First-principles data

V3S4 [C2/m], T = 300 K by r2SCAN -> cubic anharmonic force as a percentage of the harmonic force at classical thermal displacements 16, percent of heat-carrying phonon scattering due to four-phonon processes 4, coherences' conductivity κC as a percentage of total lattice thermal conductivity 1
monoclinic CoGe, T = 300 K by r2SCAN -> cubic anharmonic force as a percentage of the harmonic force at classical thermal displacements 18, percent of heat-carrying phonon scattering due to four-phonon processes 5, coherences' conductivity κC as a percentage of total lattice thermal conductivity 7
Ag2Ga2Te3S [C2], T = 300 K by r²SCAN+rVV10 -> cubic anharmonic force as a percentage of the harmonic force at classical thermal displacements 23, percent of heat-carrying phonon scattering due to four-phonon processes 28, coherences' conductivity κC as a percentage of total lattice thermal conductivity 13
γ''-NbNi3 [I4/mmm], at 300 K by r2SCAN -> cubic anharmonic force as a percentage of the harmonic force at classical thermal displacements 14, percent of heat-carrying phonon scattering due to four-phonon processes 15, coherences' conductivity κC as a percentage of total lattice thermal conductivity 1
LiSr3Be3(BO3)3F4 [R3m], T = 300 K by r2SCAN -> cubic anharmonic force as a percentage of the harmonic force at classical thermal displacements 14, percent of heat-carrying phonon scattering due to four-phonon processes 20, coherences' conductivity κC as a percentage of total lattice thermal conductivity 22
CaAl2Te4 [P4/nbm], T = 300 K by r²SCAN+rVV10 -> cubic anharmonic force as a percentage of the harmonic force at classical thermal displacements 18, percent of heat-carrying phonon scattering due to four-phonon processes 13, coherences' conductivity κC as a percentage of total lattice thermal conductivity 6
ZnPtTeO6 [P-31c], T = 300 K by r2SCAN -> cubic anharmonic force as a percentage of the harmonic force at classical thermal displacements 12, percent of heat-carrying phonon scattering due to four-phonon processes 8, coherences' conductivity κC as a percentage of total lattice thermal conductivity 3
rhombohedral LaCuO3, T = 300 K by r2SCAN -> cubic anharmonic force as a percentage of the harmonic force at classical thermal displacements 16, percent of heat-carrying phonon scattering due to four-phonon processes 14, coherences' conductivity κC as a percentage of total lattice thermal conductivity 12
CdSiAsP [Cc], T = 600 K by r2SCAN -> cubic anharmonic force as a percentage of the harmonic force at classical thermal displacements 24, percent of heat-carrying phonon scattering due to four-phonon processes 18, coherences' conductivity κC as a percentage of total lattice thermal conductivity 2
Sr2Ti7O16 [R-3], T = 300 K by r2SCAN -> cubic anharmonic force as a percentage of the harmonic force at classical thermal displacements 13, percent of heat-carrying phonon scattering due to four-phonon processes 14, coherences' conductivity κC as a percentage of total lattice thermal conductivity 51
MgGaAlTe3Se [P1], at 300 K by r²SCAN+rVV10 -> cubic anharmonic force as a percentage of the harmonic force at classical thermal displacements 19, percent of heat-carrying phonon scattering due to four-phonon processes 8, coherences' conductivity κC as a percentage of total lattice thermal conductivity 1
MgMnSbO6 [P-31c], T = 300 K by r²SCAN+U -> cubic anharmonic force as a percentage of the harmonic force at classical thermal displacements 18, percent of heat-carrying phonon scattering due to four-phonon processes 3, coherences' conductivity κC as a percentage of total lattice thermal conductivity 6
BiNiIrO6 [P42nm], T = 600 K by r²SCAN+U -> cubic anharmonic force as a percentage of the harmonic force at classical thermal displacements 19, percent of heat-carrying phonon scattering due to four-phonon processes 9, coherences' conductivity κC as a percentage of total lattice thermal conductivity 7
SnAs2O4 [P21/c], T = 300 K by r2SCAN -> cubic anharmonic force as a percentage of the harmonic force at classical thermal displacements 16, percent of heat-carrying phonon scattering due to four-phonon processes 22, coherences' conductivity κC as a percentage of total lattice thermal conductivity 26
In3Al5O12 [Ia-3d], at 300 K by r2SCAN -> cubic anharmonic force as a percentage of the harmonic force at classical thermal displacements 13, percent of heat-carrying phonon scattering due to four-phonon processes 6, coherences' conductivity κC as a percentage of total lattice thermal conductivity 41
Zr2Al4C5 [R-3m], at 300 K by r2SCAN -> cubic anharmonic force as a percentage of the harmonic force at classical thermal displacements 13, percent of heat-carrying phonon scattering due to four-phonon processes 3, coherences' conductivity κC as a percentage of total lattice thermal conductivity 1
Zn3TeS2 [Cc], T = 300 K by r2SCAN -> cubic anharmonic force as a percentage of the harmonic force at classical thermal displacements 21, percent of heat-carrying phonon scattering due to four-phonon processes 17, coherences' conductivity κC as a percentage of total lattice thermal conductivity 1
MgNiF5 [P21/c], T = 600 K by r²SCAN+U -> cubic anharmonic force as a percentage of the harmonic force at classical thermal displacements 25, percent of heat-carrying phonon scattering due to four-phonon processes 16, coherences' conductivity κC as a percentage of total lattice thermal conductivity 43
ZnPdGaO4 [C2/m], T = 600 K by r2SCAN -> cubic anharmonic force as a percentage of the harmonic force at classical thermal displacements 24, percent of heat-carrying phonon scattering due to four-phonon processes 8, coherences' conductivity κC as a percentage of total lattice thermal conductivity 17
Ca2MnWN4 [Pmn21], at 300 K by r2SCAN -> cubic anharmonic force as a percentage of the harmonic force at classical thermal displacements 15, percent of heat-carrying phonon scattering due to four-phonon processes 4, coherences' conductivity κC as a percentage of total lattice thermal conductivity 3
GaF3 [Cmcm], T = 300 K by r2SCAN -> cubic anharmonic force as a percentage of the harmonic force at classical thermal displacements 18, percent of heat-carrying phonon scattering due to four-phonon processes 9, coherences' conductivity κC as a percentage of total lattice thermal conductivity 10
AlCr3VS8 [R3m], T = 600 K by r2SCAN -> cubic anharmonic force as a percentage of the harmonic force at classical thermal displacements 25, percent of heat-carrying phonon scattering due to four-phonon processes 6, coherences' conductivity κC as a percentage of total lattice thermal conductivity 6
CaMg5As4 [P-3m1], T = 300 K by r2SCAN -> cubic anharmonic force as a percentage of the harmonic force at classical thermal displacements 20, percent of heat-carrying phonon scattering due to four-phonon processes 14, coherences' conductivity κC as a percentage of total lattice thermal conductivity 10
Ba2SnS3F2 [Pnma], T = 300 K by r2SCAN -> cubic anharmonic force as a percentage of the harmonic force at classical thermal displacements 21, percent of heat-carrying phonon scattering due to four-phonon processes 6, coherences' conductivity κC as a percentage of total lattice thermal conductivity 7